Simulation summary

| Compound | Symmetry | Case | lab value | Theory | Remark | Highest zone-center phonon [cm-1] |
|---|---|---|---|---|---|---|
| rhombohedral Al₂PAs | R3m | -1.5% uniaxial strain along [11-20] | - | PBE | without LO-TO splitting | 410 |
| cubic HfO₂ | - | at 12 GPa | HfO2 (monoclinic, P21/c) at ambient pressure: highest zone-centre phonon = 774 cm⁻¹ (highest Raman-active mode, Raman spectroscopy) | PBE | without LO-TO splitting | 611 |